First-principles data

DD-r2SCANH predicts that Pb4At7I (Cm) has a computed Eg of 2.54 eV. LDA gives the (100) surface of V3B2 (P4/mbm) (8.5 Å film) a density of states N(E) averaged over approximately EF ± 0.2 eV of 0.705 states/eV per atom.